Task: estimate the DFT-r2SCAN result for La3Co2Ge4 (space group C2/m).
Answer: Ge 4s orbital occupancy per atom 1.4, centre of gravity of the occupied Ge 4s states with respect to the Fermi energy -8.57 eV, Ge 4p orbital occupancy per atom 2.9 and centre of gravity of the occupied Ge 4p states with respect to the Fermi energy -2.60 eV

Task: estimate the r²SCAN+rVV10 result for NaTl5Br6 (space group C2/m).
Answer: Tl 6s orbital occupancy per atom 1.9, band center ε_6s − E_VBM of occupied Tl states -3.76 eV, Tl 6p orbital occupancy per atom 0.8, Br 4p orbital occupancy per atom 5.4 and band center ε_4p − E_VBM of occupied Br states -1.89 eV

Task: estimate the DFT-r2SCAN result for KY(CO3)2 (space group C2/c).
Answer: K 3p orbital occupancy per atom 6.0, band center ε_3p − E_VBM of occupied K states -11.41 eV, Y 4d orbital occupancy per atom 1.1, band center ε_4d − E_VBM of occupied Y states -4.07 eV, C 2p orbital occupancy per atom 1.4 and band center ε_2p − E_VBM of occupied C states -5.94 eV

Task: estimate the DFT-r2SCAN result for LaNiCu (space group Pmma).
Answer: La 5d orbital occupancy per atom 2.3, centre of gravity of the occupied La 5d states with respect to the Fermi energy -2.41 eV, La 4f orbital occupancy per atom 0.2, centre of gravity of the occupied La 4f states with respect to the Fermi energy -1.90 eV, Ni 3d orbital occupancy per atom 8.9 and centre of gravity of the occupied Ni 3d states with respect to the Fermi energy -1.79 eV

Task: estimate the r²SCAN+rVV10 result for NaSn(C2O4)F·H2O (space group P-1).
Answer: C 2p orbital occupancy per atom 1.9, band center ε_2p − E_VBM of occupied C states -7.04 eV, O 2p orbital occupancy per atom 4.8, band center ε_2p − E_VBM of occupied O states -4.01 eV, F 2p orbital occupancy per atom 5.6 and band center ε_2p − E_VBM of occupied F states -4.15 eV

Task: estimate the DFT-r2SCAN result for Ca2YBiO6 (space group R-3).
Answer: Y 4d orbital occupancy per atom 1.2, band center ε_4d − E_VBM of occupied Y states -1.91 eV, Bi 6s orbital occupancy per atom 0.9, band center ε_6s − E_VBM of occupied Bi states -7.98 eV, Bi 6p orbital occupancy per atom 1.1 and band center ε_6p − E_VBM of occupied Bi states -3.40 eV

Task: estimate the DFT-r2SCAN result for Ti4BN2 (space group Cmcm).
Answer: Ti 3d orbital occupancy per atom 2.7, centre of gravity of the occupied Ti 3d states with respect to the Fermi energy -2.55 eV, B 2p orbital occupancy per atom 2.7, centre of gravity of the occupied B 2p states with respect to the Fermi energy -2.43 eV, N 2p orbital occupancy per atom 4.1 and centre of gravity of the occupied N 2p states with respect to the Fermi energy -5.26 eV

Task: estimate the DFT-r2SCAN result for Y8Sn5Bi (space group I-4).
Answer: Bi 6s orbital occupancy per atom 1.6, centre of gravity of the occupied Bi 6s states with respect to the Fermi energy -11.50 eV, Bi 6p orbital occupancy per atom 3.8 and centre of gravity of the occupied Bi 6p states with respect to the Fermi energy -3.02 eV